{"formula": "orthorhombic AgCs2CuO4 (010) surface", "sg": "Amm2", "case": "7.8 Å film", "xc": "HSE06", "calculated E_gap [eV]": 2.51}
{"formula": "monoclinic AuCo7Fe2Ti2", "sg": "Pm", "case": "far pair", "xc": "r²SCAN", "remark": "doubtful", "density of states N(E) averaged over approximately EF ± 0.4 eV [states/eV per atom]": 0.910, "spin polarisation in the vicinity of the Fermi level [%]": -50.56, "total magnetic moment per cell [μ_B]": 31.32, "maximum local spin moment [μ_B]": 3.185, "E(pair) − E(isolated defects) [eV]": -0.409}